| formula | system | theory | remark | shortest Ir-Ir bond length at the adsorbate/surface interface [Å] | minimum bond length from adsorbed-species carbon to surface iridium [Å] | minimum bond length from adsorbed-species oxygen to surface aluminum [Å] | longest intra-adsorbate Ir-C bond length [Å] | longest intra-adsorbate C-O bond length [Å] | length of the longest C-C bond within the adsorbed species [Å] |
|---|---|---|---|---|---|---|---|---|---|
| Ir(hfac)(CO)2 adsorbed on Ir(211) precovered with 4.4 Al per nm² | 1.82 nm² cell, hfac: hexafluoroacetylacetonate | rev-vdW-DF2 | it may split as it lands | 2.64 | 1.98 | 1.87 | 2.14 | 1.44 | 1.55 |